| formula | system | functional | remark | result |
|---|---|---|---|---|
| a Si dangling bond (backed by three C) near the interface of SiO2 on the polar faces of 4H-SiC | 0.8 Å into the 4H-SiC from interface 1, the Si face, (0001), of 4H-SiC against SiO2, total charge 0, reaction: Si-H + H2O → Si-OH + H2 | HSE06 + transition-state theory with a kT/h prefactor | one path at one site in one model; not checked against measurements | log₁₀ of the forward reaction rate (s⁻¹) including zero-point energy at 125 °C -11.1; log₁₀ of the forward reaction rate (s⁻¹) including zero-point energy at 400 °C -1.1; base-10 logarithm of the reverse rate constant (s⁻¹) including zero-point energy at 125 °C -13.9; base-10 logarithm of the reverse rate constant (s⁻¹) including zero-point energy at 400 °C -2.7 |
| N dangling bond (backed by two Si) near the interface of nitrided SiO2 on Si0.75Ge0.25(110) strained to Si | 0.3 Å into the amorphous SiO2 from interface 2, total charge +1, reaction: N-H → bare N + H in a nearby bond | HISS + transition-state theory with a kT/h prefactor | one path at one site in one model; the bonds that change differ from those named; a carrier stays in the bands, so the reacting atoms have another charge; not checked against measurements | log₁₀ of the forward reaction rate (s⁻¹) including zero-point energy at 125 °C -29.1; log₁₀ of the forward reaction rate (s⁻¹) including zero-point energy at 400 °C -11.7 |
| SiO2 on (001)-oriented Si (structure model 2) | Si dangling bond (backed by three Si, a model of the Pb1 centre) near the interface, 1.1 Å into the Si from interface 2, total charge 0, reaction: Si-H → H in one of that atom's back bonds | HSE06 + transition-state theory with a kT/h prefactor | one path at one site in one model; the bonds that change differ from those named; an end point may not be fully relaxed; more than one step, with one saddle converged; this method missed its lab check | log₁₀ of the forward reaction rate (s⁻¹) including zero-point energy at 125 °C -10.6; log₁₀ of the forward reaction rate (s⁻¹) including zero-point energy at 400 °C -0.8; base-10 logarithm of the reverse rate constant (s⁻¹) including zero-point energy at 125 °C 7.7; base-10 logarithm of the reverse rate constant (s⁻¹) including zero-point energy at 400 °C 10.1 |